Calculated properties

Compound, Symmetry, Functional, Remark, Average distance from the Cu site to its first coordination shell [angstrom]
monoclinic Cu2V2Se3S3, "Pm, No. 6", r2SCAN, doubtful: the result may have an error that comes from the set-up or the analysis, 2.504
monoclinic Cu3Fe2Co, "Pm, No. 6", PBEsol, -, 2.589